Calculated properties

HSE06 predicts that the aluminum-aluminum pair (Al_B–Al_B) in h-boron nitride in #194 (at the measured lattice, charge +1, spin 1/2, about C2 symmetry, nucleus: B with 3 N at 1.42 to 1.47 Å, 2.88 Å from the atom with the most spin, mean of 2 alike) (remark: in a test radical the isotropic part was over 25% off the all-electron value) has a ¹¹B Fermi contact term A_iso of -4.20 MHz and an axial part b of the boron-11 hyperfine tensor (where A∥ = a + 2b) of 0.65 MHz.